Computed values

According to r²SCAN, the Al-P pair (Al on Ru's site and P on Ru's site) in Ru (P63/mmc) (96-site supercell, 2.90 Å apart, on lattice sites 2.65 Å apart, sharing 2 host neighbours) (remark: this method missed its lab check on indium's pairs in Cu and Ag; the interaction reaches far, so further shells and periodic images may matter) has a pair binding energy (positive when binding is favorable) of 0.136 eV.

At the r²SCAN level, interstitial B (B<sub>i</sub>) in V (Im-3m) (lowest-energy site, B coordinated by 6 V, relative to α-rhombohedral B) (remark: this method missed its lab check on heats of solution; run without spin, though r2SCAN would give the crystal moments) shows a solution energy without ZPE correction of 0.03 eV.